{"formula": "zinc blende GaN with Ca on 25% of the cation sites and Si on 25% of the cation sites", "case": "stress-free, one quasi-random Ga24Ca12Si12N48 cell", "xc": "r2SCAN+rVV10", "mean q_B(Ga) [e]": 1.61, "mean q_B(Si) [e]": 3.11, "mean q_B(Ca) [e]": 1.44, "mean q_B(N) [e]": -1.94}
{"formula": "free-standing (011) slab of polar orthorhombic (Pca21) HfO2 with 8 cation layers", "case": "P_s along c, 2 × (F⁻ adsorbed on the + face, F replacing O on the − face) per cell of area 37 Å²", "xc": "r2SCAN+rVV10", "remark": "not checked against measurements; it may have no barrier to the lower form; only metastable", "Δd_7,8/d_bulk (cation layers counted from the positive-polarization face) [%]": -3.6}
{"formula": "amorphous InZnO_x (In/Zn = 5/1)", "case": "In atom (bonded to 6 O; 2.80 Å from the defect) at interstitial H (charge +1; as a hydroxyl; nearest metals In at 2.5 Å, In at 2.7 Å, In at 2.8 Å, In at 2.8 Å and In at 2.9 Å)", "xc": "HSE06 on r2SCAN geometries", "remark": "such values missed their lab check, which had only other elements; a learned potential made the glass", "¹¹⁵In quadrupole coupling C_Q (eQV_zz/h) [MHz]": 209}
{"formula": "a-HfO2 between two TiN(001) contacts (5.2 extra O/nm²)", "case": "Hf atom (bonded to 7 O at 2.02 to 2.54 Å; 3.4 Å into the amorphous HfO2 from the electrode's outer plane) in a stack", "xc": "PBEsol ΔSCF on r2SCAN geometries", "remark": "atoms' shifts narrowly missed their lab check; one small model of the interface; the stack has a lower, rebuilt form; the shift's zero is unsure by a few tenths of an eV; the frozen core made Hf's shifts 21% too large in test molecules", "hafnium 4f binding energy minus its average over the amorphous HfO2 region 3 to 5.5 Å away from the metal [eV]": 0.05, "initial-state Hf 4f core-level BE shift (zero at the mean line 3–5.5 Å from the metal in amorphous HfO2) [eV]": 0.11, "electronic relaxation contribution to the Hf 4f BE shift vs. the average over hafnium atoms 3 to 5.5 Å from the metal in amorphous HfO2 [eV]": -0.06}